| Crystal | Case | Method | Remark | Rising-edge energy at 0.25 Mb in the O K-edge absorption spectrum [eV] | Normalized first moment of the O K-edge XAS spectrum over 528–548 eV [eV] | O K-edge XAS peak position (1st of 3 peaks) [eV] | O K-edge absorption peak energy (2nd of 3 peaks) [eV] | Energy of the 3rd of 3 peaks in the O K-edge XAS spectrum [eV] |
|---|---|---|---|---|---|---|---|---|
| a-InGaZnO$_4$ | O atom (neighbours Ga at 1.87 Å (which has 4 O), Zn at 1.94 Å (5 O), Zn at 2.07 Å (4 O)), no defects, quench #5, broadening = 1 eV, energy calibrated to expt. ZnO peak | LAK with a full core hole on r2SCAN geometries | such values missed their lab check; a learned potential made the glass | 531.79 | 538.63 | 534.1 | 541.0 | 545.1 |